Calculated properties

compound	symmetry	system	theory	calculated band gap [eV]	measured
Fe$_{2}$Co$_{2}$PtNi$_{3}$	P4mm	-	DFT-PBEsol	0.0	-
HfTi$_{5}$N$_{6}$	C2/m	+1.6% biaxial strain in the (010) plane	RPBE	0.0	-
NaBr	Fm-3m	on the lattice of NaCl	GW (G0W0@PBE)	7.2	unstrained NaBr (NaCl structure, Fm-3m): band gap 7.5 eV
Ti$_{2}$Fe$_{4}$SnC	P4/mmm	-3.6% biaxial strain in the (100) plane	DFT (LDA)	0.0	-
Sn4Ge2Se3Te3	P2/m	at 2 GPa	hybrid DFT (HSE06)	0.0	-
In8SeS4Te3	Cmm2	+0.75% uniaxial strain along [001]	DFT (LDA)	0.0	-
cubic Cs$_{2}$AgSbCl$_{6}$	-	-	DFT (LDA)	1.0	-
Pt$_{3}$Ag	Cmmm	-	DFT (LDA)	0.0	-